DFT results

We ran HSE12s on Sn substituting for Al (site 1 of 4) in NiCu5Al4 [P3m1] (25% Sn) (remark: doubtful) and found that its net spin magnetic moment per cell is 1.394 Bohr magnetons and its maximum atom-resolved spin moment is 1.444 Bohr magnetons. We ran MS-PBEl on fcc zirconium and found that its electronic density of states near the Fermi level (within about 0.4 eV) is 1.458 states/eV per atom. When a (11$\bar{2}$0) slab of HgGa$_4$P$_4$Se [R3m, rhombohedral] (5.8 Å film) is calculated with DFT-PBEsol, the electron affinity (EA) is 4.9 eV. We ran r2SCAN+D4 on Sr$_2$Zn$_7$In [P$\bar{4}$m2, tetragonal] and found that its electronic density of states near the Fermi level (within about 0.4 eV) is 0.444 states/eV per atom.